DFT results

Formula, Space group, Case, Method, Remark, Mean density of states in a window of roughly ±0.4 eV centred on E_F [states/eV per atom]
InGaSn2, "P4/mmm, no. 123", "Cd incorporated on the Ga sublattice (Cd_Ga), 1 in 8", r2SCAN+D3(BJ)-ATM, "doubtful: the cells may differ in a second way, such as a distortion that only some of them made, so their differences needn't come from the stated change", 0.443
Ta3V8Au, "P3m1, no. 156", "Sc incorporated on the Ta sublattice (Sc_Ta) (next to 3 Au, 1 Ta and 12 V), 11.1% Sc", r2SCAN+rVV10, -, 0.931
AuAg2Sn, P4/mmm, "neutral Ag vacancy, 32-atom cell", mBEEF, -, 0.315
La2Y2Ge2O, "I4/mmm, no. 139", -, PBEsol, "doubtful: the average over energy may be far from the value at the Fermi level itself, and can even change the other way", 0.756
Zr6MnPb2, "P-62m, no. 189", -, WC, -, 1.074
HfZr3Bi4, "Pmmn, no. 59", "neutral Hf-on-Zr antisite (Hf_Zr) (next to 6 Bi, 2 Hf and 2 Zr), 32-atom cell", HSE06, -, 0.480
PtCoO2, "R-3m, no. 166", "Nb incorporated on the Co sublattice (Nb_Co), 1 in 7", LDA, doubtful, 0.510
Ca2Ru2O7, "I4_1/amd, no. 141", -, OFR2, -, 0.678